First-principles data

adsorbate-free Mo (110) facet, C atom (in CH3; bonded to 3 H, and to 3 Mo of the surface) of the adsorbed product of the step OMe* → O* + CH3* (earlier: OMe is adsorbed alone), adsorbate coverage of 0.89 per nm² / r2SCAN ΔSCF on r2SCAN+rVV10 geometries (remark: the product may have lower forms) / binding energy of the C 1s photoemission line (zero at the Fermi level, calibrated using one measured line) 284.12 eV
adsorbate-free Co (0001) facet, C atom (bonded to H, O and C, and to Co of the surface) of intact adsorbed MeCHO, adsorbate coverage of 1.19 per nm² / r2SCAN ΔSCF on r2SCAN+rVV10 geometries / binding energy of the C 1s photoemission line (zero at the Fermi level, calibrated using one measured line) 284.70 eV